Calculations on TiSiC2 [#186] (-0.75% uniaxial strain along [11-20]) with HSE03 yield a calculated band gap of 1.7 eV.
Calculations on MnFeIr2Co2In2 [#23] with vdW-DF2 yield a calculated band gap of 0.0 eV.